Calculated properties

Mg2PtAg in P4/mmm, No. 123 (+5.4% shear deformation between [100] and [001]) was studied in TPSS, where its density of states N(E) averaged over approximately E_F ± 0.2 eV equals 0.330 states/eV per atom and its Fermi-surface average of v_F equals 7.933 10⁵ m/s.
GeCSi6 in Cm, No. 8 (biaxially strained by -3.6% in the (100) plane, cell otherwise fixed) was studied in rSCAN, where its density of states N(E) averaged over approximately E_F ± 0.2 eV equals 0.089 states/eV per atom.
Pb2TiMoO6 in I4/m, No. 87 was studied in DFT-LDA, where its density of states N(E) averaged over approximately E_F ± 0.2 eV equals 0.374 states/eV per atom.
Co2NiZn in P4/mmm was studied in GGA-PBEsol, where its density of states N(E) averaged over approximately E_F ± 0.2 eV equals 1.271 states/eV per atom, its Fermi-surface average of v_F equals 2.369 10⁵ m/s, its spin polarization P close to the Fermi level equals -70.42 % and its maximum local spin moment equals 1.452 μB.
Within GGA-PBEsol, Cu2MnGaTe4 in I-4, No. 82 ((001) biaxial strain, ε = +1.6%) is found to have a density of states N(E) averaged over approximately E_F ± 0.2 eV of 0.308 states/eV per atom, a spin polarization P close to the Fermi level of 98.67 %, a maximum local spin moment of 3.789 μB, an E_strain of 1.851 meV per atom and a mean in-plane normal stress in the tension-positive convention of 0.694 GPa.
Within GGA-PBE, Ca3GeAs in Pm-3m, No. 221 is found to have a density of states N(E) averaged over approximately E_F ± 0.2 eV of 0.937 states/eV per atom, an isotropic shear modulus μ (Hill approximation) of 18.85 GPa, a Young's modulus E in the Hill approximation of 47.36 GPa, a C11 of 78.32 GPa, a C12 of 9.33 GPa and a C44 of 12.28 GPa.
FeCr2Se4 in C2/m, No. 12 ((010) biaxial strain, ε = +1.5%) was studied in GGA-PBEsol, where its density of states N(E) averaged over approximately E_F ± 0.2 eV equals 0.928 states/eV per atom.
Mn2Fe3 in Fmmm, No. 69 was studied in optB88-vdW, where its density of states N(E) averaged over approximately E_F ± 0.2 eV equals 1.285 states/eV per atom, its spin polarization P close to the Fermi level equals 46.42 % and its maximum local spin moment equals 2.053 μB.
Within WC, In5AsSb4 in R3m, No. 160 (at the lattice parameters of Ga5AsSb4) (remark: doubtful) is found to have a density of states N(E) averaged over approximately E_F ± 0.2 eV of 0.021 states/eV per atom.
CuO in P42/mmc, No. 131 (-1.2% [001] uniaxial strain) was studied in GGA-PBEsol, where its density of states N(E) averaged over approximately E_F ± 0.2 eV equals 0.545 states/eV per atom and its Fermi-surface average of v_F equals 3.052 10⁵ m/s.
rock-salt TiN in Fm-3m (+2% biaxial strain in the (001) plane, other dimensions held) was studied in GGA-PBE, where its density of states N(E) averaged over approximately E_F ± 0.2 eV equals 0.431 states/eV per atom and its Fermi-surface average of v_F equals 6.934 10⁵ m/s.
Within GGA-PBEsol, A15 Nb3Ge (remark: doubtful: the average over energy may be far from the value at the Fermi level itself, and can even change the other way) is found to have a density of states N(E) averaged over approximately E_F ± 0.2 eV of 1.423 states/eV per atom.
ReCl6 in R-3 was studied in DFT-LDA, where its density of states N(E) averaged over approximately E_F ± 0.2 eV equals 0.847 states/eV per atom, its spin polarization P close to the Fermi level equals 13.10 % and its maximum local spin moment equals 0.242 μB.
Within PBE+D3(BJ), Sn2S2SeTe in P3m1 is found to have a density of states N(E) averaged over approximately E_F ± 0.2 eV of 0.238 states/eV per atom, an isotropic shear modulus μ (Hill approximation) of 16.03 GPa, a Young's modulus E in the Hill approximation of 41.65 GPa, a C11 of 82.87 GPa, a C12 of 42.53 GPa and a C13 of 19.24 GPa.
Within WC, SnC in R-3m, No. 166 is found to have a density of states N(E) averaged over approximately E_F ± 0.2 eV of 0.141 states/eV per atom.
rock-salt LaS (pressure: 1 GPa) was studied in GGA-PBE, where its density of states N(E) averaged over approximately E_F ± 0.2 eV equals 0.458 states/eV per atom and its Fermi-surface average of v_F equals 8.735 10⁵ m/s.
Pt3Zn3AlIn in Amm2 was studied in GGA-PBE, where its density of states N(E) averaged over approximately E_F ± 0.2 eV equals 0.291 states/eV per atom.
Ti5C2N3 in R-3m, No. 166 ((0001) biaxial strain, ε = -2%) was studied in GGA-PBEsol, where its density of states N(E) averaged over approximately E_F ± 0.2 eV equals 0.282 states/eV per atom, its E_strain equals 15.54 meV per atom and its mean in-plane normal stress in the tension-positive convention equals -13.17 GPa.
Within AM05, RuRhAl in Pmmm is found to have a density of states N(E) averaged over approximately E_F ± 0.2 eV of 1.266 states/eV per atom, a Fermi-surface average of v_F of 2.995 10⁵ m/s, a spin polarization P close to the Fermi level of -2.14 % and a maximum local spin moment of 0.344 μB.
Within GGA-PBEsol, Ga2AlSb3 in C2/m (-1% biaxial strain in the (001) plane) is found to have a density of states N(E) averaged over approximately E_F ± 0.2 eV of 0.352 states/eV per atom, an E_strain of 2.093 meV per atom and a mean in-plane normal stress in the tension-positive convention of -1.423 GPa.
HfVS4 in P-4m2, No. 115 was studied in RPBE, where its density of states N(E) averaged over approximately E_F ± 0.2 eV equals 0.531 states/eV per atom, its spin polarization P close to the Fermi level equals 85.13 % and its maximum local spin moment equals 1.362 μB.
TiCrN2 in R-3m, No. 166 (pressure: 1.5 GPa) was studied in GGA-PBEsol, where its density of states N(E) averaged over approximately E_F ± 0.2 eV equals 0.311 states/eV per atom, its Fermi-surface average of v_F equals 4.936 10⁵ m/s, its spin polarization P close to the Fermi level equals -36.79 % and its maximum local spin moment equals 2.173 μB.
tetrataenite (NiFe) (+1.5% [001] uniaxial strain, lateral dimensions fixed) was studied in GGA-PBEsol, where its density of states N(E) averaged over approximately E_F ± 0.2 eV equals 0.654 states/eV per atom, its Fermi-surface average of v_F equals 4.603 10⁵ m/s, its spin polarization P close to the Fermi level equals -44.19 % and its maximum local spin moment equals 2.694 μB. Measurements on unstrained Fe0.5Ni0.5 (alloy, Fm-3m) find an ordered moment of 2.6 μB (for Fe, neutron diffraction and magnetometry).
Within PBE+D3(BJ), AuYH4 in Cmmm, No. 65 (pressure: 4.5 GPa) (remark: doubtful: the k-mesh, or the interpolation on it, may be too coarse) is found to have a density of states N(E) averaged over approximately E_F ± 0.2 eV of 0.089 states/eV per atom.
LaMnO3 in Pm-3m, No. 221 was studied in LAK, where its density of states N(E) averaged over approximately E_F ± 0.2 eV equals 0.096 states/eV per atom, its spin polarization P close to the Fermi level equals 99.88 % and its maximum local spin moment equals 3.734 μB. As measured, LaMnO3 (Pnma) has an ordered moment of 3.7 μB (for Mn).
Within GGA-PBE, Sr2NbTiO6 in P4/mmm is found to have a density of states N(E) averaged over approximately E_F ± 0.2 eV of 0.211 states/eV per atom.
1T-CrSe2 (+1% [11-20] uniaxial strain) was studied in DFT-LDA, where its density of states N(E) averaged over approximately E_F ± 0.2 eV equals 0.629 states/eV per atom, its Fermi-surface average of v_F equals 3.530 10⁵ m/s, its spin polarization P close to the Fermi level equals 67.83 % and its maximum local spin moment equals 2.687 μB.
Within optB86b-vdW, Ge2SiC in P-4m2, No. 115 ((100) biaxial strain, ε = +2%) is found to have a density of states N(E) averaged over approximately E_F ± 0.2 eV of 0.087 states/eV per atom, an E_strain of 9.155 meV per atom and a mean in-plane normal stress in the tension-positive convention of 4.341 GPa.
Within r²SCAN, Pt3PdGeSi3 in Pm, No. 6 is found to have a density of states N(E) averaged over approximately E_F ± 0.2 eV of 0.234 states/eV per atom.
Within GGA-PBE, Ta2Nb2CN3 in P4/mmm, No. 123 is found to have a density of states N(E) averaged over approximately E_F ± 0.2 eV of 0.479 states/eV per atom.
Within DFT-LDA, LaB6 in Pm-3m, No. 221 is found to have a density of states N(E) averaged over approximately E_F ± 0.2 eV of 0.115 states/eV per atom.
Within PBE+D3, Ag in Fm-3m (remark: doubtful) is found to have a density of states N(E) averaged over approximately E_F ± 0.2 eV of 0.264 states/eV per atom.